DFT results

Crystal & System & Method & Remark & Result \\
\hline
near-surface diffusion of atomic O into the Ir(111) slab & 6 O adatoms per cell (10.3 per nm²), the least tightly bound one going from its lowest-energy adsorbed state to its lowest-energy absorbed state up to 2.15 Å deep, the rest staying on the surface & BEEF-vdW + harmonic transition-state theory on rescaled rev-vdW-DF2 geometries and vibrations & not checked against measurements; the saddle leads to a state with a displaced host atom & log10 of the rate constant in s⁻¹ (200 °C) -10.2; log10 of the rate constant in s⁻¹ (300 °C) -6.2; log10 of the rate constant in s⁻¹ (400 °C) -3.3 \\
substitutional Nb at the Zr site in a freestanding β-ZrNCl monolayer & - & r2SCAN+rVV10 & depends on the cell's size; not checked against measurements & formation energy when neutral (from bcc Nb and hcp Zr) 2.57 eV \\